Simulation summary

Task: estimate the ωB97M-V//PBE0-D3(BJ) result for the gas-phase reaction Cu(iPr-amd) → Cu + iPr-amd (iPr-amd: N,N'-diisopropylacetamidinato) (remark: not checked against measurements).
Answer: bond dissociation enthalpy at 298 K 268.5 kJ/mol, Gibbs energy of reaction at 298 K and 1 bar 229 kJ/mol, Gibbs energy of reaction at 500 K and 1 bar 201 kJ/mol and Gibbs energy of reaction at 700 K and 1 bar 173 kJ/mol

Q: What does harmonic transition-state theory on RPBE//rev-vdW-DF2 give for the reaction Ni(iPr-amd)2* → Ni(CH3CH(CH3)NC(CH2)NCH(CH3)CH3)(iPr-amd)* + H* on Ni/Si-terminated NiSi(111) precovered with 2.6 Si per nm² (1.54 nm² cell, iPr-amd: N,N'-diisopropylacetamidinate) (remark: may be too fast, as any rise to the separated fragments isn't counted)?
A: The log10 of the reaction probability per collision from the gas (300 °C) is -27.7.

Q: What does DFT-r2SCAN give for an In atom (bonded to 5 O; 2.78 Å from the defect) at an O vacancy (charge +2; the missing O was bonded to 3 In and 1 Zn; nearest metals In at 2.1 Å, In at 2.4 Å, Zn at 2.5 Å, In at 2.8 Å and Zn at 3.1 Å) in amorphous mixed oxide of indium, gallium and zinc in the atomic proportions 2:1:1 (remark: not checked against measurements; a learned potential made the glass; includes a lasting rearrangement of the glass; without the cell's charged background, about 0.2 eV higher per unit of positive charge; with the core hole its sign may differ)?
A: The initial-state In 1s binding-energy shift (relative to its element's mean in the defect-free film) is -0.07 eV and the initial-state In 1s binding-energy shift (relative to the same atom without the defect) is -0.14 eV.

Q: What does rev-vdW-DF2//r2SCAN+rVV10 give for Si2Cl6 adsorbed on a full inhibitor layer of butanethiol (bound by BuSH → C4H9* + S* + ½ H2; 2.7 per nm²), less one molecule per cell, on bare W(110) (1.48 nm² cell) (remark: not checked against measurements)?
A: The molecular adsorption energy (negative if bound) is -0.64 eV.

Q: What does HSE06 (partly with r2SCAN force constants) + T-matrix and Boltzmann transport give for the point defect Br(Ge) in alpha-Ge (defects of charge +1 at 1 × 10²⁰ cm⁻³, no scattering by free electrons or holes) (remark: the same calculation in r2SCAN missed its lab check on dopants that give free carriers; rough, as its electronic state depends on the k-points; rough, as an atom is too loosely held to be harmonic)?
A: The lattice thermal conductivity at 300 K (with only the defect's mass change) is 66.2 W/(m K) and the lattice thermal conductivity at 300 K (with only the defect's force-constant change) is 31.1 W/(m K).

Task: estimate the r2SCAN on r2SCAN+rVV10 geometries result for an O atom (bonded to C and Ta; one of 5 alike) of intact adsorbed Ta(OEt)5 on low-cristobalite SiO2 (101) facet terminated by single silanols at 4.9/nm² (adsorbed at a surface density of 0.61 × 10¹⁴ per cm²).
Answer: Bader charge of O (ground state) -1.16 e, Bader charge of O (with the core hole, counting its charge) -0.69 e, adsorbate's gain of Bader electrons with the core hole (which overstates the charge transfer) 0.07 and range of the initial-state O 1s shifts over the like atoms (highest less lowest) 0.54 eV

Q: What does r2SCAN+rVV10 give for the (2×1)-reconstructed Si0.5Ge0.5(100) surface with every dimer atom capped by a single H, after adsorbing 13.1 × 10¹⁴ O atoms/cm² (in-plane supercell area: 1.23 nm2) (remark: a rebuilt layer, which a real surface needn't reach; one random arrangement of the alloy)?
A: The number of broken back bonds in the cell is 16.

Task: estimate the DFT-r2SCAN result for Cl on O's site in amorphous InGaZnO4 (cooled at 3 K/ps) (at an O site originally bonded to Zn at 1.98 Å, In at 2.15 Å, In at 2.17 Å, In at 2.19 Å, Fermi level at the conduction band minimum, against ½Cl2 and ½O2) (remark: a learned potential made the glass; not checked against measurements; one site in one model; in a larger cell the conduction band may take its electrons; includes a lasting rearrangement of the glass).
Answer: formation energy (charge -1) 4.03 eV

Task: estimate the DFT-r2SCAN result for the recoil ejection of SiH from the surface of Si(110):H (1 H on each outermost Si) (kick 50° from the outward normal at a random open azimuth to the group SiH as a whole, which has 3 Si-Si bonds to the surface and whose Si lies 1.22 Å below the highest atom, 1.25 nm² cell at 0 K) (remark: on a coarse k-mesh that may miss the band edges).
Answer: calculated band gap of the slab (before the kick) 2.10 eV

Task: estimate the DFT-r2SCAN result for a recoiling O atom in HfO2 (monoclinic baddeleyite structure, axes a < b < c, β = 99°, bonded to 4 Hf, 192-atom cell at 0 K, kicked along [0.99 -1 -0.94], 71° from pointing at a bonded neighbour, on a line that passes 0.1 Å from the O atom 3.6 Å ahead, one trajectory after a recoil of 14.3 eV) (remark: not checked against measurements; may be off, as a trajectory didn't conserve energy well).
Answer: potential energy over the perfect crystal's (at the trajectory's highest frame) 11.63 eV

Task: estimate the transition-state theory on ωB97M-V//r2SCAN+rVV10 result for the reaction H* + H* → H2(g) (recombinative desorption) at two bonded surface atoms (Ga-H and N-H) on otherwise clean GaN(10-10), strained by +3.0% in its plane (1.40 nm² cell) (remark: r2SCAN+rVV10 missed its lab check on barriers).
Answer: log10 of the rate constant of crossing the barrier in s⁻¹ (700 °C) 0.6, log10 of the rate constant of crossing the barrier in s⁻¹ (900 °C) 2.8 and log10 of the rate constant of crossing the barrier in s⁻¹ (1100 °C) 4.3

Q: What does r2SCAN ΔSCF on r2SCAN+rVV10 geometries give for a Zn atom (in C2H5Zn; bonded to C, and to 3 Ir of the surface) of reacted ZnEt2 (split into C2H5Zn (on Ir) and C2H5 (on Ir)) on adsorbate-free Ir(111) (adsorbed at a surface density of 0.98 × 10¹⁴ per cm²) (remark: its lab check passed, but had no case like this; its calibration, in a metal, may not carry over; other products may be lower)?
A: The core-level Zn 2p3/2 binding energy (from the Fermi level, calibrated to one measured line) is 1020.73 eV.

Q: What does PBEsol on r2SCAN geometries give for interstitially incorporated Na in amorphous In2O3 (E_F = (E_VBM + E_CBM)/2) (remark: not checked against measurements; a learned potential made the glass)?
A: The most stable charge state is 1 e.

Task: estimate the rev-vdW-DF2 result for Al(CH2CHCH2)I(a) → Al(CH2CHCH2)(a) + I(a) on NiAl(110)-Al/Ni (remark: this method puts whole depositions too far uphill).
Answer: reaction energy (each species adsorbed separately) 0.03 eV

Task: estimate the LAK on r2SCAN geometries result for Ge (Fd-3m) with Al on 1.85% of the Ge sites (8.1×10²⁰ cm⁻³) (periodic array of neutral dopants, at the undoped r2SCAN lattice, no spin-orbit coupling, conduction band edge taken at L) (remark: the same calculation in HSE06 missed its lab check).
Answer: calculated change in the band gap on doping (between the host-like band edges) -0.021 eV

Q: What does HSE06 on r2SCAN+rVV10 geometries give for a coherent rutile TiO2/SnO2 multilayer with periodic (100) stacking (3 + 3 cation layers per period, relaxed at zero stress, P2) (remark: not checked against measurements)?
A: The calculated band gap is 3.68 eV.